First-principles data

[DFT-r2SCAN] Al₄Ga₂PtY (P4/mmm): interband part of Im ε(ω) at a photon energy of 3 eV = 17, interband part of Im ε(ω) at a photon energy of 5 eV = 7.7